crystal; space group; case; method; result; lab value
Rb2Zn3O4 (rubidium zinc oxide); No. 15; -; the study of doping limits (r2SCAN, against HSE06's band edges); "n-type doping limit below the CBM -0.25 eV; lowest Fermi level attainable by p-type doping, referenced to the VBM 0.30 eV"; -
O4 Te1 Zn1; No. 14; -; r²SCAN; "elongation of the Wulff polyhedron 1.54; flatness of the Wulff construction 1.02; dominant facet family's share of the equilibrium crystal shape (ECS) area 29 %; average surface energy of the equilibrium crystal shape 1.127 J/m^2; formation energy at a particle size of 5 nm -1.151 eV per atom; sphericity of the Wulff shape 0.92"; -
orthorhombic ZnGeN2; Pna21; against: GaN; G0W0@r2SCAN; theoretical fundamental band gap from G₀W₀ 3.50 eV; band gap = 3.3 eV (orthorhombic, direct)
hexagonal MnSb; -; -; r²SCAN; net spin moment 1.86 μ_B/atom; saturation moment per atom = 1.75 μB (NiAs type, extrapolated to 0 K)
Ba2CdAs2 (barium cadmium arsenide); No. 36; (150) surface plane; r2SCAN+rVV10; surface energy σ 0.74 J/m^2; -
Ti5Si3 (titanium silicide); No. 193; non-spin-polarized; r²SCAN; "density 4.38 g/cm³; E_coh 5.48 eV per atom; density of states at the Fermi energy 0.489 per eV per atom"; Ti5Si3 (P63/mcm): density = 4.32 g/cm³ (pycnometry)
Sn7GeO16; Immm; Ti on Ge's site; r2SCAN, against HSE06's band edges; "E_C − E_D 2.51 eV; depth of the deepest CTL from the closest band edge 0.33 eV"; -
SrBiO3; P21/c; -; r²SCAN; "elongation of the Wulff polyhedron 1.009; flatness of the Wulff construction 1.02; dominant facet family's share of the equilibrium crystal shape (ECS) area 28 %; average surface energy of the equilibrium crystal shape 0.72 J/m^2; formation energy at a particle size of 5 nm -1.907 eV per atom; sphericity of the Wulff shape 0.94"; -